Simulation summary

Compound, Case, Theory, Remark, Reaction Gibbs energy ΔrG at 25 °C [kJ mol⁻¹]
the aqueous reaction HF + SiH2(SiH3)2 → SiHF(SiH3)2 + H2, "undissociated molecules at 1 mol/L in pure water, no explicit solvent", r²SCAN-D4/SMD//B3LYP-D4, checked against only a few measurements; the continuum hydrates HF too weakly, -78.0
reaction in water with HBr and Zr(OH)3(OZr(OH)3) as reactants and ZrBr(OH)3 and Zr(OH)4 as products, "undissociated solutes at 1 mol L⁻¹ in pure water, no explicit solvent molecules", PBE0-D3(BJ)/SMD//B3LYP-D4, checked against only a few measurements, -40.4